According to MS1, Hf2CoN2 in Fmmm (remark: doubtful: the run may have ended in a false, metastable or unconverged electronic or spin state) has a net spin moment of 0.00 Bohr magnetons per atom.